Computed values

With transition-state theory on optB88-vdW//r2SCAN+rVV10 (no better than guessing on published processes), we obtain for the initial uptake of bis(ethylcyclopentadienyl)ruthenium after the inhibitor bis(dimethylamino)dimethylsilane (100 Pa; a full layer wherever it stays) on bare Ru(0001) compared with AlN(0001) (0.75 ML NH$_2$ and 0.25 ML NH$_3$ on the top-layer Al sites) (precursor at 10 Pa) (remark: r2SCAN+rVV10 missed its lab check on sticking probabilities; first steps on ideal surfaces, not a film's selectivity; this approach missed its lab check on selectivity; uptake on AlN may be too low; uptake on Ru(0001) is rough) a log10 of the uptake rate on Ru(0001) over that on AlN (150 °C) of 28.3, a log10 of the uptake rate on Ru(0001) over that on AlN (250 °C) of 22.7 and a log10 of the uptake rate on Ru(0001) over that on AlN (350 °C) of 18.9.